Computed values

Within r2SCAN, ZnO (space group P63mc) (wurtzite structure, in biaxial tension in (10-10), equal strains in the plane, free along its normal) (remark: past the first instability in r2SCAN) is found to have a strain energy E<sub>s</sub> at biaxial strain ε = 14% of 262.8 meV/atom, a strain energy E<sub>s</sub> at biaxial strain ε = 15% of 295.2 meV/atom and a strain energy E<sub>s</sub> at biaxial strain ε = 16% of 322.6 meV/atom.